When Th2N2Se [P-3m1] (at 300 K) is calculated with DFT-r2SCAN, the phonon thermal conductivity is 15 W m⁻¹ K⁻¹, the lattice thermal conductivity κl in the absence of isotopic disorder is 16 W m⁻¹ K⁻¹, the lattice thermal conductivity including grain-boundary scattering (100 nm grains) is 9.0 W m⁻¹ K⁻¹, the lattice component of thermal diffusivity is 8.8 mm²/s, the volumetric specific heat at constant volume is 1.75 MJ/(m³ K) and the heat-capacity-weighted mean anharmonic linewidth relative to frequency (%) is 0.68.
When wurtz-stannite ZnCu2SiS4 (at 300 K) is calculated with DFT-r2SCAN, the phonon thermal conductivity is 7.7 W m⁻¹ K⁻¹, the lattice thermal conductivity κl in the absence of isotopic disorder is 7.8 W m⁻¹ K⁻¹, the lattice thermal conductivity including grain-boundary scattering (100 nm grains) is 2.7 W m⁻¹ K⁻¹, the lattice component of thermal diffusivity is 3.8 mm²/s, the volumetric specific heat at constant volume is 2.03 MJ/(m³ K) and the heat-capacity-weighted mean anharmonic linewidth relative to frequency (%) is 2.3.